Computed values

At the r²SCAN level, TiAgNS (Pmn21) shows a volume of 15.1 A^3/atom.
At the r²SCAN level, Cr4S5 (Cmcm) shows a volume of 16.7 A^3/atom.
At the r2SCAN+U+rVV10 level, AgFeO4Se (Pca21) shows a volume of 13.4 A^3/atom.
According to r2SCAN+rVV10, LaAlSiS5 (Pbca) has a volume of 22.3 A^3/atom.
According to r²SCAN, BeMnF6 (Imm2) has a volume of 12.7 A^3/atom.
At the r2SCAN+U level, FeTiB2O6 (P2/c) shows a volume of 9.3 A^3/atom.
At the r²SCAN level, Sn2Ru4TaLu (P4/mmm) shows a volume of 16.5 A^3/atom.
At the r²SCAN level, ordered Cd0.2Zn0.8O (Pmn21) shows a volume of 12.2 A^3/atom.